Computed values

Task: estimate the PET-OMat-S (machine-learned potential) result for the neutral N vacancy (V_N) (next to 3 In and 3 Sc) in AlScInN3 (P3m1, #156) (relative to the pure elements, supercell of 24 atoms).
Answer: formation enthalpy 2.4 eV